Within transition-state theory on rev-vdW-DF2//r2SCAN+rVV10, the reaction [C4H7O]* + Mo(PhEt)2 → [C4H7O]Mo(PhEt)* + PhEt (Mo(PhEt)2 = bis(ethylbenzene)molybdenum) at a full inhibitor layer of butanal (bound by butanal → C4H7O* + ½ H2; 5.6 per nm²) on pristine (100) surface of TiN (in-plane cell area 1.78 nm², pressure of the gas 10 Pa) (remark: not checked against measurements; a higher saddle may lie on the way; from a constrained structure, not a true saddle; with estimated vibrations) is found to have a log10 of the reactive sticking probability at 250 °C of -47.5.

The reaction O-H* + MoOCl4 → O-MoOCl3* + HCl at a full inhibitor layer of aniline (bound by aniline + OH* → C6H6N* + H2O; 4.5 per nm²) on amorphous Al2O3 with 7.2 OH per nm² (1.11 nm² cell, gas at 10 Pa) was studied in transition-state theory on rev-vdW-DF2//r2SCAN+rVV10 (remark: not checked against measurements; from a constrained structure, not a true saddle; one patch of a glass that a learned potential made; the slab has a lower form; with estimated vibrations), where its log10 of the reactive sticking probability at 400 °C equals -25.4.

Within transition-state theory on HSE06-D3(BJ)//r2SCAN+rVV10, the reaction [C6H6N]* + MoCl5 → Cl* + [C6H6N]MoCl4 at a full inhibitor layer of aniline (bound by aniline + OH* → C6H6N* + H2O; 4.2 per nm²) on Cu native-oxide surrogate, Cu2O(100) with 5.6 bridging OH per square nanometer (in-plane cell area 1.43 nm², pressure of the gas 10 Pa) (remark: not checked against measurements; a surface atom is drawn up, over an unknown barrier; from a constrained structure, not a true saddle; its electronic state is in doubt; with estimated vibrations) is found to have a log10 of the reactive sticking probability at 400 °C of -15.1.

The reaction [C2H3O2]* + MoCl5 → Cl* + [C2H3O2]MoCl4* at a full inhibitor layer of acetic acid (bound by AcOH → C2H3O2* + ½ H2; 7.2 per nm²) on bare Pt(111) (1.67 nm² cell, gas at 10 Pa) was studied in transition-state theory on r2SCAN+rVV10 (remark: not checked against measurements; an unconfirmed saddle; each molecule is taken to wait as the bound ion; with estimated vibrations), where its log10 of the reactive sticking probability at 400 °C equals -16.5.

Within transition-state theory on optB88-vdW//r2SCAN+rVV10, the reaction SiH2I2 → SiH2I* + I* at a full inhibitor layer of (dimethylamino)trimethylsilane (bound by SiMe3(NMe2) → SiC5H14N* + ½ H2; 2.0 per nm²), less one molecule per cell, on clean (110) surface of tungsten (in-plane cell area 1.48 nm², pressure of the gas 10 Pa) (remark: not checked against measurements; an upper limit; with estimated vibrations) is found to have a log10 of the reactive sticking probability at 400 °C of 0.0.

The reaction N-H* + Si2Cl6 → N-Si(SiCl3)Cl2* + HCl on NH2/NH-terminated amorphous Si3N4 (4.3 NH2/nm², 4.3 NH/nm²) (in-plane cell area 1.16 nm², pressure of the gas 10 Pa) was studied in transition-state theory on optB88-vdW//r2SCAN+rVV10 (remark: r2SCAN+rVV10 missed its lab check on sticking probabilities; its edge-sharing tetrahedra may be unusually reactive; one patch of a glass that a learned potential made; the slab has a lower form), where its log10 of the reactive sticking probability at 250 °C equals -0.9.

Within transition-state theory with Eckart tunneling on ωB97M-V//ωB97X-D3(BJ), the gas-phase reaction WCl5 + Si(OH)(OSiH3)3 → W(OSi(OSiH3)3)Cl4 + HCl (second reactant: a molecular model of a lone silanol; surface modeled: silica) (remark: not checked against measurements; overstated, as the saddle lies below the reactants; strong spin-orbit coupling is left out) is found to have a log10 of the per-collision reaction probability at 100 °C in the high-pressure limit of -5.3, a log10 of the per-collision reaction probability at 200 °C in the high-pressure limit of -5.7, a log10 of the per-collision reaction probability at 300 °C in the high-pressure limit of -6.0 and a log10 of the per-collision reaction probability at 400 °C in the high-pressure limit of -6.1.

The reaction SiH3(NiPr2) → SiH2(NiPr2)* + H* (SiH3(NiPr2) = (diisopropylamino)silane) at a full inhibitor layer of (dimethylamino)trimethylsilane (bound by SiMe3(NMe2) → SiC5H14N* + ½ H2; 1.9 per nm²), less one molecule per cell, on clean (0001) surface of ruthenium (in-plane cell area 1.57 nm², pressure of the gas 10 Pa) was studied in transition-state theory on r2SCAN+rVV10 (remark: not checked against measurements; an upper limit; with estimated vibrations), where its log10 of the reactive sticking probability at 250 °C equals 0.0.

Within transition-state theory on r2SCAN+rVV10, the reaction [C4H9O3P]H* + Hf(OtBu)4 → [C4H9O3P]Hf(OtBu)3* + tBuOH (Hf(OtBu)4 = tetrakis(tert-butoxo)hafnium) at a full inhibitor layer of butylphosphonic acid (bound by BuPO3H2 + OH* → PC4H10O3* + H2O; 3.4 per nm²), less one molecule per cell, on amorphous SiO2 with 4.1 OH per nm² (1.45 nm² cell, gas at 10 Pa) (remark: not checked against measurements; an upper limit; one patch of a glass that a learned potential made; the slab has a lower form; with estimated vibrations) is found to have a log10 of the reactive sticking probability at 250 °C of 0.0.

the gas-phase silylation reaction CuCl + Si2H6 → Cu(SiH3) + SiH3Cl was studied in transition-state theory with Eckart tunneling on ωB97M-V//ωB97X-D3(BJ) (remark: not checked against measurements; overstated, as the saddle lies below the reactants), where its log10 of the per-collision reaction probability at 100 °C in the high-pressure limit equals -1.3, its log10 of the per-collision reaction probability at 200 °C in the high-pressure limit equals -1.8, its log10 of the per-collision reaction probability at 300 °C in the high-pressure limit equals -2.2 and its log10 of the per-collision reaction probability at 400 °C in the high-pressure limit equals -2.4.

Within transition-state theory with Eckart tunneling on ωB97M-V//ωB97X-D3(BJ), the gas-phase conversion of BBr3 to BBr2Cl via protonolysis by HCl with release of HBr (remark: this method missed its lab check on rates) is found to have a log10 of the per-collision reaction probability at 100 °C in the high-pressure limit of -15.5, a log10 of the per-collision reaction probability at 200 °C in the high-pressure limit of -13.0, a log10 of the per-collision reaction probability at 300 °C in the high-pressure limit of -11.3 and a log10 of the per-collision reaction probability at 400 °C in the high-pressure limit of -10.1.

Within transition-state theory with Eckart tunneling on ωB97M-V//ωB97X-D3(BJ), the gas-phase silylation Ru(acac)2(CO)2 + Si2H6 → Ru(SiH3)(acac)(CO)2 + SiH3OC(CH3)(CHC(CH3)(O)) (acac: acetylacetonate) (remark: not checked against measurements; part of the path wasn't followed, so the barrier may be higher; a far lower saddle may exist) is found to have a log10 of the per-collision reaction probability at 100 °C in the high-pressure limit of -24.5, a log10 of the per-collision reaction probability at 200 °C in the high-pressure limit of -20.6, a log10 of the per-collision reaction probability at 300 °C in the high-pressure limit of -18.0 and a log10 of the per-collision reaction probability at 400 °C in the high-pressure limit of -16.1.

Within transition-state theory on rev-vdW-DF2//r2SCAN+rVV10, the reaction MoCl5 → MoCl4* + Cl* at a full inhibitor layer of pivalic acid (bound by tBuCOOH → C5H9O* + O* + ½ H2; 2.6 per nm²), less one molecule per cell, on clean (110) surface of molybdenum (in-plane cell area 1.54 nm², pressure of the gas 10 Pa) (remark: not checked against measurements; an upper limit; with estimated vibrations) is found to have a log10 of the reactive sticking probability at 400 °C of 0.0.

Within transition-state theory with Eckart tunneling on ωB97M-V//ωB97X-D3(BJ), the gas-phase silylation reaction AlCl3 + SiH4 → Al(SiH3)Cl2 + HCl (remark: not checked against measurements) is found to have a log10 of the per-collision reaction probability at 100 °C in the high-pressure limit of -26.5, a log10 of the per-collision reaction probability at 200 °C in the high-pressure limit of -21.6, a log10 of the per-collision reaction probability at 300 °C in the high-pressure limit of -18.3 and a log10 of the per-collision reaction probability at 400 °C in the high-pressure limit of -16.0.

Within transition-state theory with Eckart tunneling on ωB97M-V//ωB97X-D3(BJ), the gas-phase reaction HfCpCl3 + Si(OOH)(OSiH3)3 → Hf(OOSi(OSiH3)3)CpCl2 + HCl (second reactant: a molecular model of a hydroperoxide; surface modeled: silica) (remark: not checked against measurements; another of the model's groups binds in the highest saddle, which may lie too low; overstated, as the saddle lies below the reactants) is found to have a log10 of the per-collision reaction probability at 100 °C in the high-pressure limit of -6.2, a log10 of the per-collision reaction probability at 200 °C in the high-pressure limit of -6.7, a log10 of the per-collision reaction probability at 300 °C in the high-pressure limit of -7.0 and a log10 of the per-collision reaction probability at 400 °C in the high-pressure limit of -7.2.

the gas-phase protolysis Cu(acac)2 + N2H4 → Cu(NH2NH)(acac) + Hacac (Hacac: acetylacetone (enol), acac: acetylacetonate) was studied in transition-state theory with Eckart tunneling on ωB97M-V//ωB97X-D3(BJ) (remark: this method missed its lab check on rates), where its log10 of the per-collision reaction probability at 100 °C in the high-pressure limit equals -12.5, its log10 of the per-collision reaction probability at 200 °C in the high-pressure limit equals -10.9, its log10 of the per-collision reaction probability at 300 °C in the high-pressure limit equals -9.8 and its log10 of the per-collision reaction probability at 400 °C in the high-pressure limit equals -9.0.

Within transition-state theory with Eckart tunneling on ωB97M-V//ωB97X-D3(BJ), the gas-phase reaction of RhCl(CO)2 with SiH2Cl2 giving the oxidative-addition product Rh(SiH2Cl)Cl2(CO)2 (remark: this method missed its lab check on rates; overstated, as the saddle lies below the reactants; may be far slower at low pressure) is found to have a log10 of the per-collision reaction probability at 100 °C in the high-pressure limit of -2.1, a log10 of the per-collision reaction probability at 200 °C in the high-pressure limit of -3.0, a log10 of the per-collision reaction probability at 300 °C in the high-pressure limit of -3.5 and a log10 of the per-collision reaction probability at 400 °C in the high-pressure limit of -3.9.

Within transition-state theory with Eckart tunneling on ωB97M-V//ωB97X-D3(BJ), the gas-phase oxidative addition Rh(CH2CHCH2)(CO)2 + SiH2Cl2 → RhH(CH2CHCH2)(SiHCl2)(CO)2 (remark: this method missed its lab check on rates; part of the path wasn't followed, so the barrier may be higher; a lower saddle may exist; overstated, as the saddle lies below the reactants; may be far slower at low pressure) is found to have a log10 of the per-collision reaction probability at 100 °C in the high-pressure limit of -6.5, a log10 of the per-collision reaction probability at 200 °C in the high-pressure limit of -6.5, a log10 of the per-collision reaction probability at 300 °C in the high-pressure limit of -6.4 and a log10 of the per-collision reaction probability at 400 °C in the high-pressure limit of -6.4.

Within transition-state theory with Eckart tunneling on ωB97M-V//ωB97X-D3(BJ), the gas-phase reaction of Ru(CH2CHCH2)2 with SiH2Cl2 giving the oxidative-addition product RuH(CH2CHCH2)2(SiHCl2) (remark: this method missed its lab check on rates; in ωB97M-V at 300 °C it's limited by collisions, so only an upper bound; overstated, as the saddle lies below the reactants; may be far slower at low pressure) is found to have a log10 of the per-collision reaction probability at 100 °C in the high-pressure limit of 0.0, a log10 of the per-collision reaction probability at 200 °C in the high-pressure limit of 0.0, a log10 of the per-collision reaction probability at 300 °C in the high-pressure limit of 0.0 and a log10 of the per-collision reaction probability at 400 °C in the high-pressure limit of 0.0.

Within transition-state theory with Eckart tunneling on ωB97M-V//ωB97X-D3(BJ), the gas-phase reaction of Rh(CH2CHCH2)(CO)2 with CH3CH2I giving the oxidative-addition product Rh(CH2CHCH2)(C2H5)I(CO)2 (remark: this method missed its lab check on rates; may be far slower at low pressure; backside and radical paths weren't searched) is found to have a log10 of the per-collision reaction probability at 100 °C in the high-pressure limit of -26.4, a log10 of the per-collision reaction probability at 200 °C in the high-pressure limit of -22.1, a log10 of the per-collision reaction probability at 300 °C in the high-pressure limit of -19.2 and a log10 of the per-collision reaction probability at 400 °C in the high-pressure limit of -17.2.

the gas-phase reaction HfCpCl3 + HOSiH2OSiH2OH → Hf(OSiH2OSiH2OH)Cl3 + CpH (path: direct proton transfer from the second OH; second reactant: a molecular model of a pair of neighbouring silanols; surface modeled: silica) was studied in transition-state theory with Eckart tunneling on ωB97M-V//ωB97X-D3(BJ) (remark: not checked against measurements), where its log10 of the per-collision reaction probability at 100 °C in the high-pressure limit equals -11.3, its log10 of the per-collision reaction probability at 200 °C in the high-pressure limit equals -10.7, its log10 of the per-collision reaction probability at 300 °C in the high-pressure limit equals -10.3 and its log10 of the per-collision reaction probability at 400 °C in the high-pressure limit equals -10.0.

Within transition-state theory on ωB97M-V//r2SCAN+rVV10, the reaction N-H* + MoO2Br2 → N-MoO2Br* + HBr on AlN(0001) with 3/4 ML NH2 and 1/4 ML NH3 on the top-layer Al atoms (in-plane cell area 1.00 nm², pressure of the gas 10 Pa) (remark: r2SCAN+rVV10 missed its lab check on sticking probabilities; the polar slab has an unscreened field) is found to have a log10 of the reactive sticking probability at 250 °C of -4.5.

Within transition-state theory on r2SCAN+rVV10, the reaction OH* + Hacac → acac* + H2O (Hacac = acetylacetone (enol)) on amorphous MoO3, OH coverage 4.1 nm⁻² (native MoOx model) (in-plane cell area 1.46 nm², pressure of the gas 10 Pa) (remark: this method missed its lab check on sticking probabilities; one patch of a glass that a learned potential made) is found to have a log10 of the reactive sticking probability at 250 °C of -1.0.

Within transition-state theory with Eckart tunneling on ωB97M-V//ωB97X-D3(BJ), the gas-phase ligand exchange MoO2Cl2 + AlH(CH3)2 → MoH(O)2Cl + Al(CH3)2Cl (remark: not checked against measurements; in ωB97M-V at 300 °C it's limited by collisions, so only an upper bound; overstated, as the saddle lies below the reactants) is found to have a log10 of the per-collision reaction probability at 100 °C in the high-pressure limit of 0.0, a log10 of the per-collision reaction probability at 200 °C in the high-pressure limit of 0.0, a log10 of the per-collision reaction probability at 300 °C in the high-pressure limit of 0.0 and a log10 of the per-collision reaction probability at 400 °C in the high-pressure limit of 0.0.